Simulation summary

1. low-density a-InGaZnO<sub>4</sub> (ρ = 5.24 g/cm³), O atom (bonded to 1 In and 2 Zn; to 1 In, 1 Ga and 2 Zn without the defect; 3.12 Å from the defect) at an O vacancy (charge 0; the missing O was bonded to 1 In, 2 Ga and 1 Zn; nearest metals Zn at 1.7 Å, Ga at 1.8 Å, Ga at 1.9 Å, In at 2.5 Å and Zn at 3.7 Å): LAK on r2SCAN geometries (remark: such values missed their lab check; a learned potential made the glass) NQCC C_Q for ¹⁷O 4.62 MHz